First-principles data

* monoclinic (H$_3$O)$_2$SiF$_6$·2H$_2$O (P2$_1$/c): r2SCAN+rVV10 elastic constant (C46) -1.2 GPa
* orthorhombic BaMgAuAl$_2$ (Imm2): r2SCAN interband ε2 (0.5 eV) 41, interband ε2 (0.75 eV) 32, interband ε2 (1 eV) 32, interband ε2 (1.25 eV) 28, interband ε2 (1.5 eV) 23, interband ε2 (2 eV) 22
* orthorhombic MnCo$_3$ (Immm): r2SCAN colour CIELAB (L*) 80, colour CIELAB (a*) -3, colour CIELAB (b*) 2, colour CIELAB (C*) 3
* orthorhombic CaPd$_5$Sb$_3$ (Cmcm): r2SCAN electrons per atom (filled shells, Pd 4d) 9.4, band centre from the Fermi level (filled shells, Pd 4d) -3.27 eV, electrons per atom (filled shells, Sb 5s) 1.6, band centre from the Fermi level (filled shells, Sb 5s) -10.07 eV, electrons per atom (filled shells, Sb 5p) 3.6, band centre from the Fermi level (filled shells, Sb 5p) -3.74 eV